{"formula": "unsupported 5-cation-layer ZrO2 (101) slab cleaved from the tetragonal P42/nmc phase", "case": "4 O replaced with 4 NH per face per 45 Å² surface unit cell, indices based on a 3.6 × 3.6 × 5.2 Å unit cell", "xc": "LDA on r²SCAN+rVV10 geometries", "remark": "not checked against measurements; sensitive to the arrangement of H", "vacuum-level difference ΔE_vac between the two sides (absolute value) [eV]": 0.01}